Crystal, Case, Functional, Remark, Result
clean Ru(0001), "surface Ru atom (bonded to H and 9 Ru, and to C and Si of the adsorbate; 0.1 Å above the adsorbate-free surface's top heavy atom) beside reacted SiMe3(OEt) (split into C4H11OSi (on Ru) and CH3 (on Ru)), coverage 0.99 per nm²", r2SCAN+rVV10, other products may be lower, Ru-H bond distance 2.02 Å; length of the shortest ruthenium–ruthenium bond 2.61 Å; length of the longest ruthenium–ruthenium bond 2.74 Å; substrate–adsorbate bond distance d(Ru–C) 2.59 Å; substrate–adsorbate bond distance d(Ru–Si) 2.89 Å
clean RuAl(110) surface, "surface Ru atom (bonded to H, 6 Al and 4 Ru, and to C of the adsorbate; level with the adsorbate-free surface's top heavy atom; one of 4 alike) beside intact adsorbed Ta(NMe2)5, coverage 1.00 per nm²", r2SCAN+rVV10, "at best metastable, as a reacted form is lower", Ru-H bond distance 1.96 Å; minimum Ru–Al bond length 2.56 Å; maximum Ru–Al bond length 2.63 Å; length of the shortest ruthenium–ruthenium bond 2.95 Å; length of the longest ruthenium–ruthenium bond 3.09 Å; substrate–adsorbate bond distance d(Ru–C) 2.56 Å